| Compound | Symmetry | Theory | Remark | Atomic hydrogen adsorption energy minus OH adsorption energy from the r²SCAN meta-GGA [eV] |
|---|---|---|---|---|
| Ti3Nb2Mo | P2_1/m | r2SCAN | +1.50 eV and +1.64 eV on other faces | 1.36 |
| ZrTaSi | Pnma | r2SCAN | +1.06 eV on another face | 1.34 |
| Zr6Rh7Ga16 | Fm-3m | r2SCAN | +0.95 eV on another face | 1.43 |
| CeMoN2 | Pnma | r2SCAN | +1.18 eV and +0.75 eV on other faces | 0.91 |